| Compound | Symmetry | Case | Method | Result |
|---|---|---|---|---|
| Ca2SnO2S2 | C2/m, #12 | - | DFT-r2SCAN | calculated direct gap Eg^dir 2.77 eV; calculated band gap with SOC 2.76 eV |
| Ba3CuPtO6 | C2/c, #15 | at T = 600 K | DFT-r2SCAN | median phonon mean free path for heat conduction 16 nm; median vg (heat carriers) 2.2 km/s; median heat-carrier lifetime 6.2 ps |